rhombohedral NaLiBi2O6 in R3 | WC | mean electron mass: 0.32 electron masses
L12 Pt3Sn in Pm-3m | r2SCAN meta-GGA | density of states within about 0.2 eV of the Fermi level: 0.281 states/eV per atom | mean Fermi velocity: 3.243 10⁵ m/s | melting point: 1294 K [experiment: melting point = 1365 °C, or 1638 K (incongruent)]
monoclinic CuSbBr4 in P2/m | DFT-LDA (remark: doubtful) | static permittivity: 32.3
Sc3GaSi in Pm-3m | rev-vdW-DF2 | bulk modulus: 60 GPa
rhombohedral copper indium oxide in R3m | DFT-LDA | energy of formation: -1.11 eV per atom
HfTiZr2O8 in I-42m, +1.5% biaxial strain in the (110) plane, other dimensions held | DFT (PBE) | lowest optical phonon at the zone centre (negative if imaginary): 78.59 cm⁻¹ | mean electronic relative permittivity: 5.568 | long-wavelength refractive index (mean over directions): 2.360
orthorhombic PdZnPb8 in C222, +1.6% biaxial strain in the (010) plane | DFT (PBEsol) | lattice constant a: 6.806 Å | lattice constant b: 11.93 Å | lattice constant c: 6.826 Å | density: 10.96 g/cm³ | mean distance to the nearest neighbour: 2.895 Å | shortest distance from Pb to its first shell of neighbours: 2.864 Å
monoclinic Cd2Zr2P3Cl3 in C2/m | PBE+D3(BJ) | volume: 22.5 Å³ per atom
Hf3Zr2N5 in C2/m, -0.8% uniaxial strain along [001] | DFT (PBE) | density of states at the Fermi level: 0.310 states/eV per atom | energy relative to the unstrained cell: 1.016 meV/atom | uniaxial stress, positive in tension: -3.544 GPa
Zr3S5Se, isolated sheet | DFT (PBE) | electron affinity: 5.24 eV
cubic Li2InPb in Fm-3m, +3% biaxial strain in the (001) plane | DFT (PBEsol) (remark: doubtful: the k-mesh, or the interpolation on it, may be too coarse) | density of states within about 0.2 eV of the Fermi level: 0.369 states/eV per atom | mean Fermi velocity: 10.22 10⁵ m/s
CuAu-ordered In0.5Ga0.5Sb | DFT (PBEsol) (remark: doubtful: the k-mesh, or the interpolation on it, may be too coarse) | shear modulus (Hill average): 20.40 GPa | Young's modulus (Hill average): 53.44 GPa | Poisson's ratio (Hill average): 0.310 | Vickers hardness (empirical estimate): 3.080 GPa | longitudinal speed of sound in a polycrystal: 3.626 km/s | transverse speed of sound in a polycrystal: 1.903 km/s